Calculated properties

Compound & Space group & Theory & Magnetic moment [Bohr magnetons per atom] & expt. \\
\hline
PbFe12O19 & P63/mmc & PBE0 & 0.62 & saturation moment per atom 0.613 μB (magnetoplumbite, low temperature) \\